Calculated properties

hydroxylated anatase TiO2(001), with 4.7 terminal OH per nm², I atom (bonded to Hf, and to Ti of the surface; one of 3 alike) of intact adsorbed HfI4, coverage 0.78 per nm²
functional: PBEsol ΔSCF on r2SCAN+rVV10 geometries
remark: its lab check passed, but had no case like this; the real surface's full reconstruction is left out
I 3d5/2 binding energy (referenced to the vacuum level of the adsorbate-free surface, calibrated to one measured line): 624.74 eV

hydroxylated α-Al$_2$O$_3$ (0001) facet with bridge-bonded OH at a surface concentration of 15.3/nm², I atom (bonded to Al; accepting 2 H bonds from O; one of 3 alike) of intact adsorbed AlI3, at a coverage of 0.73/nm²
functional: HSE06 ΔSCF on r2SCAN+rVV10 geometries
remark: its lab check passed, but had no case like this
I 3d5/2 binding energy (referenced to the vacuum level of the adsorbate-free surface, calibrated to one measured line): 622.70 eV

pristine ($\bar{1}$11) facet of m-HfO$_2$, I atom (bonded to Hf of the surface; accepting an H bond from O) of reacted HI (split into I (on Hf) and H (on O)), at a coverage of 0.76/nm²
functional: r2SCAN ΔSCF on r2SCAN+rVV10 geometries
remark: its lab check passed, but had no case like this; other products may be lower
I 3d5/2 binding energy (referenced to the vacuum level of the adsorbate-free surface, calibrated to one measured line): 624.14 eV

bare Cu(111), I atom (bonded to 3 Cu of the surface; one of 3 alike) of reacted GaI3 (split into GaI (on Cu) and 2 × I (on Cu)), coverage 1.14 per nm²
functional: r2SCAN ΔSCF on r2SCAN+rVV10 geometries
remark: its lab check passed, but had no case like this; other products may be lower
I 3d5/2 BE (vs. E$_F$, one-point calibration to experiment): 619.37 eV